{"compound": "cristobalite-like germanium diselenide", "space_group": "I-42d, no. 122", "system": "Ge self-interstitial", "method": "r2SCAN+rVV10 with HSE06 band edges", "no. of unpaired e⁻ (charge +2)": 0.00, "no. of unpaired e⁻ (charge 0)": 0.00, "no. of unpaired e⁻ (charge -1)": 1, "no. of unpaired e⁻ (charge -2)": 0.00}